First-principles data

When the band of the Ta-O stretch of OH bonded to Ta (mixed with the bend of OH bonded to Ta; the higher in wavenumber of 2 such; one mode per cell) at the reacting site before the step Ta-O-H* + HfCl4 → Ta-O-HfCl3* + HCl (earlier: TaCl5 binds at O-H and loses Cl as HCl, then H2O replaces the grafted group's Cl with OH, releasing HCl (four times)) on α-cristobalite SiO2(101) slab bearing 4.9 single silanols (≡Si-OH) per square nanometer of surface (in-plane cell area of 1.6 nm²) is calculated with r2SCAN+rVV10 (remark: not checked against measurements), the infrared intensity (per cell, field normal to the surface) is 56 km/mol.
We ran PBEsol on the band of the Si-O stretch of O bonded to two Hf and Si (mixed with the symmetric N-C stretch of CH3 bonded to N; one mode per cell) at the reacting site after the step SiMe2(NMe2)2 → SiMe2(NMe2)* + NMe2* on clean monoclinic HfO2(-111) surface (in-plane cell area of 1.3 nm²) (remark: not checked against measurements; the product may have lower forms; rough, from few k-points) and found that its infrared intensity (per cell, summed over both in-plane directions) is 25 km/mol.
We ran r2SCAN+rVV10 on the band of the umbrella of CH3 bonded to three Ru (one mode per cell) at the reacting site after the step InMe3 → InMe2* + Me* on clean (0001) surface of ruthenium (in-plane cell area of 1.0 nm²) (remark: not checked against measurements; the product may have lower forms) and found that its infrared intensity (per cell, field normal to the surface) is 11 km/mol.
When the band of the C-C stretch of CH3 bonded to C (mixed with the rock of CH3 bonded to C; the higher in wavenumber of 2 such; one mode per cell) at the reacting site after the step O-AlMe(OiPr)* + H2O → O-Al(OH)(OiPr)* + CH4 (earlier: AlMe2(OiPr) monomer binds at O-H and loses Me as CH4) on amorphous InGaZnO4 with 6.9 OH/nm² (in-plane cell area of 1.2 nm²) is calculated with PBEsol (remark: not checked against measurements; one small patch, and a learned potential made the glass; the product may have lower forms), the infrared intensity (per cell, field normal to the surface) is 0.5 km/mol.
When the band of the Si-N stretch of NH2 bonded to Si (3 modes per cell) at the reacting site before the step N-H* + Hf(NMe2)4 → N-Hf(NMe2)3* + HNMe2 on amorphous Si3N4 with 4.3 NH2 and 4.3 NH per nm² (1.2 nm² cell) is calculated with r2SCAN+rVV10 (remark: not checked against measurements; one small patch, and a learned potential made the glass), the infrared intensity (per cell, field normal to the surface) is 66 km/mol.
When the band of the C-H stretch of CH3 bonded to C (the lower in wavenumber of 2 such; one mode per cell) at the reacting site after the step ZnEt2 → ZnEt* + Et* on bare Mo(110) (1.1 nm² cell) is calculated with PBEsol (remark: not checked against measurements; the product may have lower forms), the infrared intensity (per cell, field normal to the surface) is 2.0 km/mol.
When the band of the bend of OH bonded to two Al (mixed with the bend of OH bonded to two Al and Ru; the lower in wavenumber of 2 such; one mode per cell) at the reacting site after the step O-H* + RuCp2 → O-Ru(C5H5)* + CpH on hydroxylated α-Al2O3(0001) (15.3 bridging OH/nm²) (in-plane cell area of 1.4 nm²) is calculated with rev-vdW-DF2 (remark: not checked against measurements; the product may have lower forms; less sure, as it couples to atoms that were held), the infrared intensity (per cell, field normal to the surface) is 6.4 km/mol.
We ran rev-vdW-DF2 on the band of the Si-Ge stretch of GeH3 bonded to Si (mixed with the motion of the slab's own bonds; 2 modes per cell) at the reacting site after the step Ge2H6(g) → GeH3* + GeH3* (at an adatom and the nearest rest atom (bare Si and bare Si)) on clean Si(111)-2×2 with adatoms (in-plane cell area of 1.5 nm²) (remark: not checked against measurements; the product may have lower forms; less sure, as it couples to atoms that were held) and found that its infrared intensity (per cell, field normal to the surface) is 4.3 km/mol.
When the band of the up-and-down vibration of H bonded to three W (mixed with the in-plane vibration of H bonded to three W; one mode per cell) at the reacting site after the step aniline → NHPh* + H* (aniline dissociates at a bond to H) on clean (110) surface of tungsten (in-plane cell area of 1.1 nm²) is calculated with rev-vdW-DF2 (remark: not checked against measurements; the product may have lower forms), the infrared intensity (per cell, field normal to the surface) is 0.7 km/mol.
We ran PBEsol on the band of the rock of CH3 bonded to Si (the 3rd highest in wavenumber of 3 such; one mode per cell) at the reacting site after the step SiHMe3 → SiMe3* + H* on bare Ir(111) (1.0 nm² cell) (remark: not checked against measurements; the product may have lower forms) and found that its infrared intensity (per cell, field normal to the surface) is 0.0 km/mol.
When the band of the symmetric Rh-C stretch of C bonded to O and three Rh (mixed with the motion of the slab's own bonds; one mode per cell) at the reacting site after the step Ni(CO)4 → Ni(CO)3* + CO* on clean (111) surface of rhodium (in-plane cell area of 1.0 nm²) is calculated with rev-vdW-DF2 (remark: not checked against measurements; the product may have lower forms), the infrared intensity (per cell, field normal to the surface) is 0.0 km/mol.
When the band of the antisymmetric C-H stretch of CH3 bonded to N (the higher in wavenumber of 2 such; 11 modes per cell) at the reacting site after the step Hf(NMe2)4 → Hf(NMe2)3* + NMe2* on bare Ge(100), with buckled dimers (p(2×2)) (1.3 nm² cell) is calculated with r2SCAN+rVV10 (remark: not checked against measurements; the product may have lower forms), the infrared intensity (per cell, field normal to the surface) is 31 km/mol.